Simulation summary

intermetallic HfCo₄Ni [F4̄3m]
functional: r2SCAN
magnetic moment on the hafnium atom: -0.32 Bohr magnetons
magnetic moment on the cobalt atom: 1.76 Bohr magnetons
magnetic moment on the nickel atom: 0.61 Bohr magnetons

Gd3FeO6 [Cmc21]
functional: r2SCAN+U
magnetic moment on the iron atom: -3.73 Bohr magnetons

Na₂CrZrSe₄ (sodium chromium zirconium selenide) [P2/m]
functional: r2SCAN
magnetic moment on the chromium atom: 3.41 Bohr magnetons
magnetic moment on the zirconium atom: 0.24 Bohr magnetons

intermetallic Cr₂CoNi [Pmmm]
functional: r2SCAN
magnetic moment on the cobalt atom: 1.39 Bohr magnetons
magnetic moment on the nickel atom: 0.05 Bohr magnetons

intermetallic Rb₂NaZnBi₂ [Ibam]
functional: r2SCAN+rVV10
magnetic moment on the bismuth atom: 0.12 Bohr magnetons

CaInNpCl₆ (calcium indium neptunium chloride) [P3̄1c]
functional: r2SCAN+U
magnetic moment on the neptunium atom: 3.70 Bohr magnetons

LiMnTiF6 [P321]
functional: r2SCAN+U
magnetic moment on the manganese atom: 4.26 Bohr magnetons
magnetic moment on the titanium atom: -0.71 Bohr magnetons

CrMn₇Ca₇SrO₂₁ [P1]
functional: r2SCAN+U
magnetic moment on the chromium atom: 1.46 Bohr magnetons

Ca7In2Ga [C2/c]
functional: r2SCAN
magnetic moment on the indium atom: 0.18 Bohr magnetons
magnetic moment on the gallium atom: 0.16 Bohr magnetons

NH4Ni(HCO2)Cl2 [C2/c]
functional: r2SCAN+U+rVV10
magnetic moment on the nickel atom: 1.66 Bohr magnetons
magnetic moment on the chlorine atom: 0.09 Bohr magnetons

RbAgUSe3 [Cmcm]
functional: r2SCAN+rVV10
magnetic moment on the uranium atom: 2.00 Bohr magnetons

HfFeGe (hafnium iron germanide) [P4/nmm]
functional: r2SCAN
magnetic moment on the hafnium atom: -0.05 Bohr magnetons
magnetic moment on the iron atom: 2.74 Bohr magnetons